1. W-site In in amorphous Ni55W45, mean over sites: DFT-r2SCAN (remark: not checked against measurements; a learned potential made the glass; some hops end in hardly any well; only 1 site gave a value; sites were chosen for an easy hop of the host's atom) Em into a neighbouring V_W 0.17 eV